Calculated properties

Crystal, Space group, Theory, Remark, ΔE_mix vs. Pm-3n Nb3Pt and Pm-3n Nb3Au [meV per atom]
AuPtNb6, Pm-3, HSE06, doubtful: it includes the strain energy of another functional's geometry, -3.476